{"compound": "CdScSbS", "space_group": "R3m, No. 160", "system": "in the CdInSbS lattice", "method": "DFT-HSE06", "calculated smallest direct gap [eV]": 1.185}
{"compound": "Mg₂Cd₄Se₂S₃Te", "space_group": "Cm, No. 8", "system": "applied [100]–[010] shear of +5.4%", "method": "DFT-HSE06", "calculated smallest direct gap [eV]": 1.780, "energy relative to the unstrained cell [meV/atom]": 4.977, "shear stress [GPa]": 1.083}
{"compound": "C₅H₅Br₂N", "space_group": "Pca2₁, No. 29", "system": "at a pressure of 4.5 GPa", "method": "DD-RSH-CAM", "calculated smallest direct gap [eV]": 4.370}
{"compound": "MgCdSeTe", "space_group": "R3m, No. 160", "system": "under biaxial strain of -2% in the (101̄0) plane", "method": "GW (G0W0@r²SCAN)", "calculated smallest direct gap [eV]": 2.155}
{"compound": "Na2H4BO4Cl", "space_group": "P4/nmm", "method": "DFT-HSE06", "calculated smallest direct gap [eV]": 6.692}
{"compound": "C6Br6", "space_group": "P21/c", "method": "DD-PBE0", "calculated smallest direct gap [eV]": 4.467}
{"compound": "Ga₂TeSe₂", "space_group": "P1, No. 1", "system": "+2.4% (001) biaxial strain, out-of-plane dimension fixed", "method": "DFT-PBEsol", "calculated smallest direct gap [eV]": 1.019}
{"compound": "Sn2CdBr6", "space_group": "P-31m", "system": "on the lattice of Pb2CdBr6", "method": "HSEsol", "calculated smallest direct gap [eV]": 2.875}
{"compound": "Be₄MgTe₅", "space_group": "I4̄m2, No. 119", "system": "in the Be₄CdTe₅ lattice", "method": "DFT-HSE06", "calculated smallest direct gap [eV]": 2.818, "hole mass (harmonic mean over directions) [m_e]": 0.377, "median energy of the optical transitions [eV]": 5.943}
{"compound": "Ba₃ZnSe₄", "space_group": "R3̄c, No. 167", "system": "uniaxially strained by -0.8% along [0001]", "method": "DFT-HSE06", "calculated smallest direct gap [eV]": 2.785, "median energy of the optical transitions [eV]": 6.533}
{"compound": "Pb₂ZnSnSe₂S₂", "space_group": "Pm, No. 6", "method": "MS-B86bl", "remark": "doubtful: the gap is so narrow that the bands may be crossed or inverted", "calculated smallest direct gap [eV]": 0.326}
{"compound": "In3AlP3As", "space_group": "Pm", "method": "mBJ", "calculated smallest direct gap [eV]": 1.597}